WN in P6_3mc, started as P63mc by PBEsol => electronic DOS in a window of about ±0.4 eV centered on the Fermi energy 0.393 states/eV per atom
3R-LaCuO2, -3% biaxial strain in the (11-20) plane by vdW-DF (remark: doubtful) => mh* (harmonic average over directions) 2.027 m_0
Sn2Si7C in R3m by r2SCAN => electronic DOS in a window of about ±0.2 eV centered on the Fermi energy 0.096 states/eV per atom
BaRuN3 in Cmcm by r2SCAN (remark: doubtful) => energy difference ΔE with respect to the Pmc21 phase -31.21 meV per atom
Cs4K2SbP in P-6m2 by PBEsol+D3(BJ) => calculated Eg (direct) 0.545 eV
P2S3O2 in C2/c by rev-vdW-DF2 => atomic volume 18 Å^3/atom
Mg2Cd2S3Se in P4/mmm by PBEsol => atomic volume 19 Å^3/atom
C10H10Cl2CdN6O2 in P-1, +2.4% biaxial strain in the (001) plane by rVV10 => atomic volume 11 Å^3/atom
Pb2MgSSe2 in I4mm by PET-OMAD-S (machine-learned potential) (remark: without LO-TO splitting) => top zone-centre optical mode 262 cm^-1
Ti2SiWC4 in P3m1 by r2SCAN => ΔEf -0.1 eV atom⁻¹
K2NaLaF6 in I4/m, +1.5% biaxial strain in the (001) plane, other dimensions held by r2SCAN => strain energy per atom 1.070 meV per atom, ⟨σ∥⟩ (tension positive) 1.080 GPa
Sr2SnH8 in C2/m, +2% biaxial strain in the (001) plane, other dimensions held by r2SCAN => strain energy per atom 2.127 meV per atom, ⟨σ∥⟩ (tension positive) 1.354 GPa
Sr2YBiO2Te3 in Cm, -2.4% biaxial strain in the (001) plane by HSE06 => calculated Eg (direct) 2.416 eV, strain energy per atom 8.563 meV per atom, ⟨σ∥⟩ (tension positive) -2.060 GPa
Pt7Cu in Fm-3m, -2% uniaxial strain along [111] by GFN1-xTB (tight binding) => strain energy per atom 0.505 meV per atom, uniaxial stress (+ tensile, − compressive) -0.922 GPa
ordered W0.75Mo0.25Si2 in Cmmm by PBEsol => electronic DOS in a window of about ±0.4 eV centered on the Fermi energy 0.128 states/eV per atom
FeMn3Pd3 in Cm by r2SCAN (remark: not the ground state) => electronic DOS in a window of about ±0.2 eV centered on the Fermi energy 0.470 states/eV per atom, degree of spin polarisation around EF -39.60 %, largest local spin magnetic moment μ_spin 4.090 μB